We ran r2SCAN molecular dynamics on one impact of a neutral 25 eV Ar atom on monolayer WS₂ (normal incidence, aimed 0.1 Å from the center of the widest gap in the top layer, impact parameters 1.73 and 1.87 Å to two top-layer S atoms, slab temperature 0 K, depth measured from the topmost host atom (negative above it)) (remark: one trajectory, not a mean) and found that its kinetic energy of the projectile (at 80.7 fs) is 0.21 eV, its kinetic energy of the projectile (at 164.4 fs) is 0.61 eV, its kinetic energy of the projectile (at 195.8 fs) is 10.30 eV, its kinetic energy of the projectile (at 204.8 fs) is 11.47 eV and its kinetic energy of the projectile (at 222.1 fs) is 11.66 eV.